We ran PET-OMat-S (machine-learned potential) on LiAu₃ (space group Fmmm, no. 69) and found that its max. Γ phonon freq. (computed cell) is 278.6 cm⁻¹.
We ran PBEsol on Hg2MnZnS2Se2 (space group P1) (-1.5% biaxial strain in the (001) plane) and found that its max. Γ phonon freq. (computed cell) is 301.4 cm⁻¹, its largest atomic spin magnetic moment is 4.006 μB, its E_strained − E_unstrained is 2.914 meV atom⁻¹ and its average in-plane normal stress (+ tensile, − compressive) is -1.307 GPa.
When Cd₂MgSe₂Te (space group Cm, no. 8) is calculated with r2SCAN, the max. Γ phonon freq. (computed cell) is 302.1 cm⁻¹.
When AuMn₃N (space group P4̄m2, no. 115) is calculated with SevenNet-0 (machine-learned potential) (remark: doubtful), the max. Γ phonon freq. (computed cell) is 492.4 cm⁻¹.